Simulation summary

formula & space group & functional & average volume per atom [Å³/atom] \\
\hline
lanthanum copper oxytelluride & P4/nmm & r²SCAN & 20.5 \\